Task: estimate the r2SCAN result for a Zn atom (bonded to 4 O; 3.60 Å from the defect) at an O vacancy (charge +2; the missing O was bonded to 3 In and 1 Ga; nearest metals In at 2.0 Å, Ga at 2.2 Å, In at 2.4 Å, In at 2.8 Å and Zn at 3.5 Å) in amorphous InGaZnO4 with a low mass density of 4.75 g cm⁻³ (remark: not checked against measurements; a learned potential made the glass; without the cell's charged background, about 0.2 eV higher per unit of positive charge; with the core hole its sign may differ).
Answer: initial-state Zn 1s binding-energy shift (relative to its element's mean in the defect-free film) 0.31 eV and initial-state Zn 1s binding-energy shift (relative to the same atom without the defect) 0.02 eV